DFT results

r2SCAN+rVV10 gives MoTa2Si6 (C222) a bulk modulus of 206 GPa.
r2SCAN+rVV10 gives ThOs2P2 (P4/nmm) a bulk modulus of 229 GPa.
r2SCAN+rVV10 gives K2NiF4-type MgRb2F4 a bulk modulus of 52 GPa.
r2SCAN predicts that lead tetraborate (Pmn2_1) has a bulk modulus of 159 GPa.
r2SCAN gives Al23LuB48 (P6/mmm) a bulk modulus of 190 GPa.
r2SCAN predicts that In2Sc8Ba2Si2O3 (I4/mmm) has a bulk modulus of 57 GPa.
r2SCAN gives Al2Zr3LiN (Fd-3m) a bulk modulus of 121 GPa.
r2SCAN predicts that Zn13Rb (Fm-3c) has a bulk modulus of 75 GPa.